First-principles data

Calculations on D023-ZrGa3 (1 0 0) with RPBE yield an adsorption energy of O by RPBE of -0.47 eV.